Simulation summary

VCr2C2 (space group Cmcm) by DFT (r2SCAN) -> absolute value of the nuclear quadrupole coupling constant of chromium 9.75 MHz, highest zero-field quadrupole resonance frequency of the Cr nuclei 5.09 MHz
CrMnTeO6 (space group #15) by r²SCAN+U -> per-atom electron population of the occupied Mn(3d) states 4.9, VBM-referenced center of mass of the occupied Mn 3d partial DOS -3.96 eV, per-atom electron population of the occupied Cr(3d) states 4.0, VBM-referenced center of mass of the occupied Cr 3d partial DOS -2.43 eV, per-atom electron population of the occupied Te(5s) states 0.7, VBM-referenced center of mass of the occupied Te 5s partial DOS -10.39 eV
Au2CaGe (space group #62) by DFT (r2SCAN) -> Re εr at 633 nm wavelength 0.86, imaginary dielectric function ε2(633 nm) 11
ZnNi6Fe (space group #123) by DFT (r2SCAN) -> E_form -0.13 eV/atom